First-principles data

- formation of Co(PF3)4* and H* from CoH(PF3)4* on the Co/Si-terminated CoSi(100) slab with P preadsorbed at an areal density of 5.1 nm⁻², surface cell area 1.56 nm²: rev-vdW-DF2 (remark: this method missed its lab check on clean surfaces' barriers; the surface itself rearranges) reverse activation energy relative to the separately adsorbed products 0.51 eV
- reaction AlH(CH3)2* → Al(CH3)2* + H* on Al-terminated θ-CuAl2(001) precovered with 2.2 dmap per nm², 1.83 nm² cell, dmap: 1-dimethylamino-2-propoxide: r2SCAN+rVV10//rev-vdW-DF2 (remark: the same calculation in rev-vdW-DF2 missed its lab check on clean surfaces' barriers; the surface itself rearranges) reverse activation energy relative to the separately adsorbed products 0.39 eV, apparent activation energy relative to the gas-phase reactant -0.92 eV
- reaction C2H4* → 2 CH2* on Si-terminated PtSi(011) (axes b < a < c) precovered with 15.8 Si per nm², surface cell area 1.58 nm²: RPBE//rev-vdW-DF2 (remark: the barrier may be too high, as the path starts above the reactants' lowest state; the surface itself rearranges; the search may have missed a lower arrangement of the layer) reverse activation energy relative to the separately adsorbed products 2.17 eV, apparent activation energy relative to the gas-phase reactant 1.24 eV, transition-state energy relative to that on the clean surface, both referenced to the gas phase 0.22 eV
- dissociation of adsorbed SiH3Cl into adsorbed SiH3 and Cl on the Si-terminated C54-TiSi2(111) surface precovered with 1.7 C6H6/nm², surface cell area 1.82 nm²: rev-vdW-DF2 (remark: this method missed its lab check on clean surfaces' barriers; only an estimate, as no saddle converged) reverse activation energy relative to the separately adsorbed products 0.44 eV, apparent activation energy relative to the gas-phase reactant -0.38 eV
- elementary step SiH2I2* → SiHI2* + H* on the Si-terminated (10-12) surface of NbSi2 at a preadsorbed Si coverage of 13.7 nm⁻², surface cell area 1.53 nm²: RPBE//rev-vdW-DF2 (remark: the layer has a lower arrangement that the search missed) reverse activation energy relative to the separately adsorbed products 1.44 eV, apparent activation energy relative to the gas-phase reactant 0.91 eV
- Langmuir–Hinshelwood step NH3* + F* → NH2* + HF* on the (0001) surface of Ru precovered with 11.8 F per nm², surface cell area 1.02 nm²: rev-vdW-DF2 (remark: this method missed its lab check on clean surfaces' barriers; an adsorbed state may be short-lived) reverse activation energy relative to the separately adsorbed products 1.06 eV
- reaction SiH2I2* → SiHI2* + H* on Si-terminated IrSi(011) (axes b < a < c) precovered with 4.4 PF3 per nm², surface cell area 1.57 nm²: optB88-vdW//rev-vdW-DF2 (remark: the same calculation in rev-vdW-DF2 missed its lab check on clean surfaces' barriers; an adsorbed state may be short-lived; the barrier may be too low, as DFT didn't follow the whole path) reverse activation energy relative to the separately adsorbed products 1.29 eV
- Cl loss from adsorbed CoCl2 to give CoCl* and Cl* on the Al/Co termination of CoAl(110) in the presence of preadsorbed Co (17.6 atoms nm⁻²), surface cell area 0.91 nm²: RPBE//rev-vdW-DF2 (remark: may include the slab's own magnetism; an adsorbed state may be short-lived; the barrier may be too high, as the path starts above the reactants' lowest state) reverse activation energy relative to the separately adsorbed products 0.59 eV
- the reaction SiH3CH3* → CH3* + SiH3* on Ru/Si-terminated CsCl-type RuSi(110) precovered with 7.2 Cl per nm², 0.97 nm² cell: r2SCAN+rVV10//rev-vdW-DF2 (remark: the same calculation in rev-vdW-DF2 missed its lab check on clean surfaces' barriers; the surface itself rearranges; the layer rearranges into a higher form than its reference, and a lower one may exist; the barrier may be too high, as the path starts above the reactants' lowest state) reverse activation energy relative to the separately adsorbed products 0.99 eV
- CCO(ads) → C2(ads) + O(ads) on Mo(321) at an O precoverage of 18.9 nm⁻², surface cell area 1.11 nm²: RPBE//rev-vdW-DF2 (remark: the surface itself rearranges; the layer rearranges into a higher form than its reference, and a lower one may exist; an adsorbed state may be short-lived; the layer has a lower arrangement that the search missed; the barrier may be too high, as the path starts above the reactants' lowest state; counts from the reactant's rearranged layer; the top may be too high, as its layer is in a higher form than the reactant's; may include a further rebuilding of the surface) reverse activation energy relative to the separately adsorbed products 2.92 eV
- the reaction HCN* → CH* + N* on Si-terminated tetragonal WSi2(112) precovered with 12.1 N per nm², 1.24 nm² cell: r2SCAN+rVV10//rev-vdW-DF2 (remark: the same calculation in rev-vdW-DF2 missed its lab check on clean surfaces' barriers; the surface itself rearranges; the layer rearranges into a higher form than its reference, and a lower one may exist; the layer has a lower arrangement that the search missed; the barrier may be too high, as the path starts above the reactants' lowest state; the saddle has no imaginary mode on a rigid slab; counts from the reactant's rearranged layer; the top may be too high, as its layer is in a higher form than the reactant's; may include a further rebuilding of the surface; a lower path, on which other bonds change too, may exist; the barrier may be too low, as DFT didn't follow the whole path) reverse activation energy relative to the separately adsorbed products 2.56 eV